Computed values

At the PBE level, AlAg (P3m1) (on the lattice of AlCu) (remark: doubtful) shows a mean Fermi velocity of 7.519 10⁵ m/s.